Compound & Case & Functional & Remark & Mean nearest-neighbor distance of F [Å] & Shortest nearest-neighbor distance of F [Å] & Longest nearest-neighbor distance of F [Å] & Displacement of F from the lattice site [Å] & Mean nearest-neighbor distance of the replaced atom in the undoped host [Å] \\
\hline
α-Ga2O3 (R-3c) with 1.04 % of the O atoms substituted by F, i.e. 6.5×10²⁰ F per cm³ & periodic array of neutral dopants, at the undoped r2SCAN lattice, site symmetry 2 & r²SCAN & not checked against measurements & 2.151 & 2.022 & 2.279 & 0.13 & 1.999 \\